{"formula": "Sr3Ti2ZrO9", "sg": "P-3m1, trigonal", "case": "-1.2% (0001) biaxial strain", "xc": "PBEsol", "volume [Å³/atom]": 12}